Calculated properties

Compound & Space group & Case & Theory & Remark & Result \\
\hline
Al$_4$YN$_5$ & I4/m & - & LDA & - & hole effective mass m$_h$* harmonically averaged over directions 0.467 m_0 \\
ordered Sn$_{0.5}$Si$_{0.5}$O$_2$(100) slab & C2 & slab thickness = 9.9 Å & PBE & - & ionization potential (IP) 6.9 eV \\
ordered Hf$_{0.5}$Zr$_{0.5}$GeO$_4$ & I-4 & substitutional indium on the germanium site (InGe) (site 1 of 2), 1 out of 4 & PBE & - & a 4.996 Å; lattice constant c 10.65 Å; average of the 4 shortest interatomic distances from the doping site 2.056 Å; per-atom volume change ΔV/V$_0$ 4.003 % \\
ordered In$_{0.75}$Ga$_{0.25}$Se$_{0.75}$S$_{0.25}$ & P3m1 & substitutional antimony on the selenium site (SbSe) (site 2 of 3), -1.5% biaxial strain in the (0001) plane (indexed on the ordered cell), 8.33% Sb doping & PBE+D3(BJ) & doubtful: the moment doesn't fit the electron count, so bands are partly filled on this k-mesh & calculated largest E$_g$ near the Fermi energy 0.643 eV; calculated gap between the highest occupied and lowest unoccupied levels 0.000 eV \\
ZrSSe & - & two-dimensional (2D) nanosheet & HSE06 & - & conduction band minimum below the vacuum level 5.0 eV \\
ordered Sc$_{0.5}$Al$_{0.5}$N(11-20) slab & P-6m2 & slab thickness = 3.5 Å & LDA & - & conduction band minimum below the vacuum level 2.8 eV \\
TiSe & Pnma & (010) surface, 5.1 Å film & SevenNet-l3i5 (machine-learned potential) & - & γ$_{surf}$ 0.8 J m⁻² \\
IrCu & P-6m2 & (11-20) surface, 5.3 Å film & MACE-MPA-0 (machine-learned potential) & - & γ$_{surf}$ 2.1 J m⁻² \\